aqueous-phase attack of the H₂PO₄⁻ ion that cleaves the Si–N bond of Si(NH₂)F₂-N(SiH₃)₂ (a cluster representing silicon nitride), with 3 extra explicit water molecules and 1 M etchant, via an associative route / r2SCAN-D4/SMD//B3LYP-D4 (remark: this method missed its lab check; rough, as its top isn't a saddle; ωB97M-V's Si-N barriers are far below those from measured etch rates) / maximum Gibbs energy rise from the reactants or any minimum to a later transition state at 25 °C: 26.6 kJ/mol / per-bond log10 TST rate (rate in s⁻¹) for 1 M etchant at T = 25 °C: 8.1
Gd,Si-codoped polar orthorhombic (Pca2_1) Hf₀.₅Zr₀.₅O₂ with Gd on 6.25% and Si on 3.12% of the cation sites and compensating vacancies on 1.56% of the O sites, zero stress, one Zr₁₅Hf₁₄Gd₂SiO₆₃ special quasirandom structure (SQS) / r2SCAN+rVV10 / average clamped static dielectric constant: 24.5 / static dielectric constant along the long a axis at fixed strain: 20.6 / static relative permittivity ε_r along the b axis at constant strain: 25.8 / clamped static relative permittivity along the polar axis c: 27.1
Si(111) with one Cl on each top Si atom, etch step (*Si)3SiCl + Br2(g) → (*Si)2SiBrCl + *SiBr (Br2 breaking the Si-Si back bond), A = 1.15 nm² per surface cell / ωB97M-V//r2SCAN+rVV10 (remark: not checked against measurements; an adsorbed atom ends beneath the surface) / reaction energy from the separated reactants to the product, at the best site found: 2.29 eV
O vacancy with 2 F atoms added near the interface between Al₂O₃ and Si(001), a-Al₂O₃, 0.2 Å from interface 1 = upper Si(001) surface in contact with Al₂O₃ / HSE06 hybrid DFT (remark: one site in one model; not checked against measurements) / E_B (positive = exothermic binding) from 2 atomic F, same charge 0 on both sides of the reaction: 9.38 eV / dissociation energy into 2 free F atoms, Fermi level at the VBM of Si: 9.38 eV / binding energy w.r.t. 2 gas-phase F atoms (positive when bound), mid-gap Fermi level of Si: 9.38 eV / E_b(2 F), free-atom reference, positive if bound, E_F at E_C(Si): 9.38 eV
slab model of the orthorhombic Pca21 ZrO₂ (111) surface (free-standing, 6 cation layers), P_s ∥ c, OH⁻-covered positive face and H⁺-covered negative face (1 each), 2 Y on Zr and 1 V_O per 46 Å² cell, dopants in the surface cation layer under the H⁺ / LDA on r2SCAN+rVV10 geometries (remark: not checked against measurements; includes a lasting rearrangement of the host; sensitive to the arrangement of H) / change in vacuum-level offset upon doping (positive-polarization face minus negative-polarization face): 0.67 eV
bixbyite lanthanum(III) oxide, silver interstitial / r2SCAN meta-GGA / net atomic charge of Ag from Bader analysis, defect charge state +2: 0.71 e / net atomic charge of Ag from Bader analysis, defect charge state +1: 0.45 e / net atomic charge of Ag from Bader analysis, defect charge state -1: -0.40 e
amorphous indium zinc oxide with an atomic In:Zn ratio of 2:1, O atom (bonded to 2 In and 2 Zn at 1.91 to 2.18 Å), quenched, defect-free, sample ID 4 / r2SCAN with semicore states (remark: such values missed their lab check; a learned potential made the glass) / C_Q(¹⁷O): 1.76 MHz
Ta (tantalum metal) (space group Im3̄m), Ta-site Os impurity at the mixed dislocation (b = 1/2⟨111⟩, character angle 71°), slip vector 1/2⟨111⟩ on (110), line sense along ⟨111⟩, one defect per 8.5 Å of dislocation length / r2SCAN on PBEsol geometries (remark: this method missed its lab check) / dislocation binding energy E_b (E_b > 0 means attraction): 0.18 eV
gas-phase protolysis Sc(Me-amd)3 + N2H4 → Sc(Me-amd)2(NH2NH) + HMe-amd, HMe-amd: N,N'-dimethylacetamidine, Me-amd: N,N'-dimethylacetamidinate / transition-state theory with Eckart tunneling on ωB97M-V//ωB97X-D3(BJ) (remark: this method missed its lab check on rates; overstated, as the saddle lies below the reactants) / log10 per-collision reaction probability (HPL, 100 °C): -5.5 / log10 per-collision reaction probability (HPL, 200 °C): -4.1 / log10 per-collision reaction probability (HPL, 300 °C): -4.2 / log10 per-collision reaction probability (HPL, 400 °C): -4.4
zinc-blende gallium(III) arsenide, gold incorporated on the gallium sublattice, neutral defect with 2 unpaired electrons, concentration 1 × 10²⁰ cm⁻³ / PBEsol (partly with r2SCAN force constants) + T-matrix and Boltzmann transport (remark: the same calculation in r2SCAN missed its lab check; leaves out scattering by the defect's spin or reorientation; rough, as its electronic state depends on the k-points) / mean phonon-defect scattering rate τ⁻¹ at 0.5 THz from the force-constant perturbation V_K alone: 0.36 ns⁻¹ / mean phonon-defect scattering rate τ⁻¹ at 1 THz from the force-constant perturbation V_K alone: 14 ns⁻¹ / mean phonon-defect scattering rate τ⁻¹ at 1.5 THz from the force-constant perturbation V_K alone: 110 ns⁻¹ / mean phonon-defect scattering rate τ⁻¹ at 2 THz from the force-constant perturbation V_K alone: 63 ns⁻¹ / mean phonon-defect scattering rate τ⁻¹ at 3 THz from the force-constant perturbation V_K alone: 50 ns⁻¹ / mean phonon-defect scattering rate τ⁻¹ at 4 THz from the force-constant perturbation V_K alone: 6.5 ns⁻¹
gaseous RhBr(CO)3, name: bromotricarbonylrhodium / binary-encounter-Bethe (BEB) theory on Hartree-Fock orbitals with an ωB97M-V threshold (remark: not checked against measurements) / total electron-impact ionization cross section Q_ion(10 eV): 0.136 Å²
β-gallia (space group C2/m), pair made of zinc incorporated on the gallium sublattice and tin incorporated on the gallium sublattice, charge +1, spin 1/2, on the Ga site with 4 O at a mean 1.84 Å and the Ga site with 6 O at a mean 2.00 Å, about Cs symmetry, nucleus: Ga with 4 O at 1.83 to 1.87 Å, 4.44 Å from the atom with the most spin, mean of 2 alike / PBEsol on HSE06 geometries (remark: the isotropic part lacks core polarization) / gallium-69 contact hyperfine constant: -4.88 MHz / dipolar hyperfine coupling T(⁶⁹Ga) (A∥ = A_iso + 2T): 0.63 MHz